Simulation summary

[PBEsol on HSE06 geometries] HfZrO₄ (Pc, monoclinic), C_O-Y_Zr pair, polar orthorhombic phase, Hf and Zr in alternate (001) planes, charge 0, spin 1/2, on the O site with 2 Hf and 1 Zr at a mean 2.11 Å, about C1 symmetry, nucleus: Zr with 7 O at 2.00 to 2.27 Å and 1 C at 2.73 Å, 2.73 Å from the atom with the most spin (remark: this charge is never the stable one; the isotropic part lacks core polarization): Zr-91 spin-dipolar hyperfine constant A_dip (A∥ = A_iso + 2A_dip) = -1.03 MHz
[HSE06] monoclinic ZrO₂, Nb_Zr-V_O pair, charge -1, spin 1, on the O site with 4 Zr at a mean 2.21 Å, about C1 symmetry, nucleus: Zr with 6 O at 2.08 to 2.20 Å, 3.31 Å from the atom with the most spin (remark: hardly checked against measurements for such a metal; the isotropic part lacks core polarization): Zr-91 spin-dipolar hyperfine constant A_dip (A∥ = A_iso + 2A_dip) = 1.46 MHz
[DD-PBE0 on HSE06 geometries] ZrSiO4 (I41/amd), Al on Si's site next to N on O's site, charge +3, spin 1/2, about C1 symmetry, nucleus: Zr with 8 O at 2.02 to 2.44 Å, 3.31 Å from the atom with the most spin (remark: the isotropic part lacks core polarization): Zr-91 spin-dipolar hyperfine constant A_dip (A∥ = A_iso + 2A_dip) = -3.17 MHz